formula; symmetry; functional; result
GdMn2Sb2; P-3m1; MACE-MPA-0 (machine-learned potential); volume 24 A^3/atom
rock-salt vanadium monohydride; -; LDA (VWN); "electronic density of states near the Fermi level (within about 0.2 eV) 0.807 states/eV per atom; ⟨vF⟩ 3.060 10⁵ m/s"